Simulation summary

Ba4Ag3AuAs2P2 (Imm2)
functional: DFT (r2SCAN)
energy of mixing from Ba2Ag2AsP and Ba2Au2AsP in the P-6m2 structure: 2.202 meV/atom